{"compound": "AgCo2Nb", "space_group": "Pm-3m", "method": "r2SCAN meta-GGA", "remark": "doubtful: two programs disagree under PBEsol", "index of refraction n for 589 nm light": 3.834, "optical constant k at λ = 193 nm": 2.166}